Computed values

crystal, case, method, remark, result
CH3NCH adsorbed on Al-terminated θ-CuAl2(001), -, rev-vdW-DF2, -, Bader charge on the adsorbate (net) -1.84 e; ΔΦ_ads at an area of 1.46 nm² per adsorbate -0.12 eV; top harmonic vibrational frequency of the adsorbed species 2989 cm-1
SiCl4 on GaN(10-10) with every top Ga capped by one NH2 and every top N capped by one H, 1.01 intact molecules per nm², r2SCAN+rVV10, "at best metastable, as a reacted form is lower in r2SCAN+rVV10", "Bader charge on the adsorbate (net, positive for electron loss) -0.06 e; VL shift upon adsorption 2.26 eV"
"AlMe2(OiPr) adsorbed on hydroxylated monoclinic HfO2(-111), with 2.3 terminal OH, 2.3 bridging OH and 2.3 H2O per nm²", 0.76 intact molecules per nm², r2SCAN+rVV10, -, "Bader charge on the adsorbate (net, positive for electron loss) 0.10 e; VL shift upon adsorption 0.03 eV"
Cp adsorbed on Mo(111), -, rev-vdW-DF2, -, Bader charge on the adsorbate (net) -0.47 e; ΔΦ_ads at an area of 1.2 nm² per adsorbate -0.25 eV; top harmonic vibrational frequency of the adsorbed species 3134 cm-1